Computed values

CuAuSe4 (P2/c) / r²SCAN / interband threshold energy E<sub>ib</sub>: 0.49 eV / solar-weighted absorptance of an optically thick sample: 55 % / daylight transmittance of a 10 nm film: 35 % / hyperbolic window width: 0.00 eV / avg. Im ε<sub>inter</sub> for λ from 800 to 2500 nm: 18
Al<sub>3</sub>GdC<sub>3</sub> (P6<sub>3</sub>/mmc) / r²SCAN / interband threshold energy E<sub>ib</sub>: 0.85 eV / solar-weighted absorptance of an optically thick sample: 69 % / daylight transmittance of a 10 nm film: 49 % / hyperbolic window width: 0.00 eV / avg. Im ε<sub>inter</sub> for λ from 800 to 2500 nm: 2.3
WO2I2 (P4/mmm) / r²SCAN+rVV10 / interband threshold energy E<sub>ib</sub>: 0.83 eV / quasi-static Q<sub>LSPR</sub> (−ε<sub>1</sub>/ε<sub>2</sub>) at 633 nm: 0.20 / solar-weighted absorptance of an optically thick sample: 59 % / daylight transmittance of a 10 nm film: 44 % / hyperbolic window width: 0.29 eV / avg. Im ε<sub>inter</sub> for λ from 800 to 2500 nm: 5.5
AlRuFeV (F-43m) / r²SCAN / interband threshold energy E<sub>ib</sub>: 0.67 eV / solar-weighted absorptance of an optically thick sample: 38 % / daylight transmittance of a 10 nm film: 5 % / avg. Im ε<sub>inter</sub> for λ from 800 to 2500 nm: 9.1
Cu<sub>3</sub>PS<sub>4</sub> (P-43m) / r²SCAN / interband threshold energy E<sub>ib</sub>: 1.18 eV / solar-weighted absorptance of an optically thick sample: 69 % / daylight transmittance of a 10 nm film: 56 % / avg. Im ε<sub>inter</sub> for λ from 800 to 2500 nm: 1.6
Ba2AuP2 (C2/m) / r²SCAN+rVV10 / interband threshold energy E<sub>ib</sub>: 0.31 eV / solar-weighted absorptance of an optically thick sample: 62 % / daylight transmittance of a 10 nm film: 37 % / hyperbolic window width: 0.00 eV / avg. Im ε<sub>inter</sub> for λ from 800 to 2500 nm: 5.1
GaIn<sub>3</sub>Te<sub>4</sub> (I-42m) / r²SCAN+rVV10 / interband threshold energy E<sub>ib</sub>: 1.00 eV / solar-weighted absorptance of an optically thick sample: 58 % / daylight transmittance of a 10 nm film: 26 % / hyperbolic window width: 0.00 eV / avg. Im ε<sub>inter</sub> for λ from 800 to 2500 nm: 1.5
Ir<sub>3</sub>ScSi<sub>7</sub> (R-3c) / r²SCAN / interband threshold energy E<sub>ib</sub>: 0.48 eV / solar-weighted absorptance of an optically thick sample: 53 % / daylight transmittance of a 10 nm film: 23 % / hyperbolic window width: 0.00 eV / avg. Im ε<sub>inter</sub> for λ from 800 to 2500 nm: 7.6
SrB<sub>6</sub> (Pm-3m) / r²SCAN / interband threshold energy E<sub>ib</sub>: 2.28 eV / solar-weighted absorptance of an optically thick sample: 72 % / daylight transmittance of a 10 nm film: 66 % / avg. Im ε<sub>inter</sub> for λ from 800 to 2500 nm: 0.01
Sn<sub>2</sub>SrP<sub>2</sub> (R-3m) / r²SCAN+rVV10 / interband threshold energy E<sub>ib</sub>: 0.40 eV / solar-weighted absorptance of an optically thick sample: 55 % / daylight transmittance of a 10 nm film: 28 % / hyperbolic window width: 0.00 eV / avg. Im ε<sub>inter</sub> for λ from 800 to 2500 nm: 7.1
SnAu<sub>4</sub>P<sub>10</sub> (R3m) / r²SCAN / interband threshold energy E<sub>ib</sub>: 0.96 eV / solar-weighted absorptance of an optically thick sample: 57 % / daylight transmittance of a 10 nm film: 26 % / hyperbolic window width: 0.00 eV / avg. Im ε<sub>inter</sub> for λ from 800 to 2500 nm: 3.5
AlRuVTa (F-43m) / r²SCAN / interband threshold energy E<sub>ib</sub>: 1.25 eV / solar-weighted absorptance of an optically thick sample: 48 % / daylight transmittance of a 10 nm film: 15 % / avg. Im ε<sub>inter</sub> for λ from 800 to 2500 nm: 1.9
ScPdSb (P63mc) / r²SCAN / interband threshold energy E<sub>ib</sub>: 0.34 eV / solar-weighted absorptance of an optically thick sample: 54 % / daylight transmittance of a 10 nm film: 23 % / hyperbolic window width: 0.00 eV / avg. Im ε<sub>inter</sub> for λ from 800 to 2500 nm: 15
Ti<sub>2</sub>HfSe<sub>6</sub> (P-31m) / r²SCAN+rVV10 / interband threshold energy E<sub>ib</sub>: 0.46 eV / quasi-static Q<sub>LSPR</sub> (−ε<sub>1</sub>/ε<sub>2</sub>) at 633 nm: 0.06 / solar-weighted absorptance of an optically thick sample: 59 % / daylight transmittance of a 10 nm film: 49 % / hyperbolic window width: 0.00 eV / avg. Im ε<sub>inter</sub> for λ from 800 to 2500 nm: 12
Zn<sub>5</sub>Rb<sub>2</sub>Sb<sub>4</sub> (Cmcm) / r²SCAN+rVV10 / interband threshold energy E<sub>ib</sub>: 0.83 eV / solar-weighted absorptance of an optically thick sample: 56 % / daylight transmittance of a 10 nm film: 27 % / hyperbolic window width: 0.00 eV / avg. Im ε<sub>inter</sub> for λ from 800 to 2500 nm: 4.2
Ag<sub>4</sub>BrF<sub>3</sub> (Cmmm) / r²SCAN / interband threshold energy E<sub>ib</sub>: 2.29 eV / solar-weighted absorptance of an optically thick sample: 84 % / daylight transmittance of a 10 nm film: 85 % / hyperbolic window width: 0.00 eV / avg. Im ε<sub>inter</sub> for λ from 800 to 2500 nm: 0.15